monoclinic Al2In2OS5 in C2, #5
functional: PET-OMAD-S+D3(BJ) (machine-learned potential)
volume per atom: 17 Å³ per atom

Mg2Zn4Se3Te3 in P3m1
functional: DFT-PBEsol
a-axis length: 4.195 Å
length of lattice vector c: 20.85 Å
crystal density: 4.859 g/cc
average nearest-neighbor distance: 2.529 Å

Li2Sn2C3 in R3m, at 2 GPa
functional: DFT-r2SCAN
DOS near EF (about ±0.2 eV): 0.298 states/eV per atom

cubic OSeZr in F-43m, #216
functional: DFT-PBEsol
enthalpy of formation: -1.5 eV/atom